First-principles data

germanium, defect pair of a lattice vacancy and an antimony substitutional, at the measured lattice, charge -2, spin 1/2, about Cs symmetry, nucleus: Sb with 3 Ge at 2.64 to 2.65 Å, part of the defect, 3.37 Å from the atom with the most spin | r2SCAN on HSE06 geometries (remark: probably depends on the cell's size; the isotropic part lacks core polarization; in a test radical the isotropic part was over 25% off the all-electron value) | ¹²¹Sb Fermi contact hyperfine constant: 10.2 MHz | axial hyperfine parameter b of ¹²¹Sb (A∥ = A_iso + 2b): 1.77 MHz